Calculated properties

rSCAN run on La2GeTiO6 (R-3) (remark: doubtful) finished: directionally averaged hole effective mass (harmonic mean) = 0.608 m_e
DFT-r2SCAN run on Zn6S3Se2Te (P31m) finished: directionally averaged hole effective mass (harmonic mean) = 0.357 m_e
DFT (LDA) run on AgMgRbTe2 (I-4m2) (remark: doubtful) finished: directionally averaged hole effective mass (harmonic mean) = 0.895 m_e
r2SCAN+D4+SOC run on CdAt2 (P42/nmc) finished: directionally averaged hole effective mass (harmonic mean) = 0.217 m_e
optB88-vdW run on ScZnAsSe (R3m) finished: directionally averaged hole effective mass (harmonic mean) = 1.580 m_e
optB88-vdW run on ZnCdGeSe4 (I-4) (remark: doubtful) finished: directionally averaged hole effective mass (harmonic mean) = 0.278 m_e
DFT-PBEsol run on Na2RbGd3S6 (C2/m) finished: directionally averaged hole effective mass (harmonic mean) = 0.487 m_e, G_VRH = 26.62 GPa, E_Hill = 66.74 GPa, largest on-site spin moment = 6.921 μB, ν_VRH = 0.254, polycrystalline longitudinal elastic wave velocity vl = 4.234 km/s
HISS run on Cd4SeS2Te (Cm) finished: directionally averaged hole effective mass (harmonic mean) = 0.355 m_e
mBEEF run on MgSrC2O6 (R-3) (remark: doubtful) finished: directionally averaged hole effective mass (harmonic mean) = 4.191 m_e
DFT-r2SCAN run on HfMgBaSe4 (P4/nbm) (remark: doubtful) finished: directionally averaged hole effective mass (harmonic mean) = 1.431 m_e
DFT-r2SCAN run on Al3Ag2LiTe6 (P31m) finished: directionally averaged hole effective mass (harmonic mean) = 0.380 m_e, highest zone-center phonon frequency of the computed cell = 328.4 cm⁻¹, ΔE_mix vs. P3m1 AgAlTe2 and P3m1 LiAlTe2 = -0.974 meV atom⁻¹
mTASK run on KCsC8N6 (Cm) (remark: doubtful) finished: directionally averaged hole effective mass (harmonic mean) = 6.524 m_e
DFT-PBEsol run on SnZn2GeN4 (I-4) finished: directionally averaged hole effective mass (harmonic mean) = 0.251 m_e, G_VRH = 79.32 GPa, E_Hill = 204.8 GPa, C11 = 220.7 GPa, C12 = 129.7 GPa
optB88-vdW run on PtS2O8 (C2/m) (remark: doubtful) finished: directionally averaged hole effective mass (harmonic mean) = 3.857 m_e
SOGGA run on Ga2MgTe4 (I-4) finished: directionally averaged hole effective mass (harmonic mean) = 0.294 m_e
DFT-HSE06 run on SnAg2S2Te (Cmc21) finished: directionally averaged hole effective mass (harmonic mean) = 0.296 m_e